Calculated properties

a 6-atom Sb cluster on bare TiN(100) (unreacted with the surface) was studied in RPBE (remark: the same calculation in r2SCAN+rVV10 missed its lab check), where its energy of the heaped or upright form less the flat-lying form equals -0.11 eV.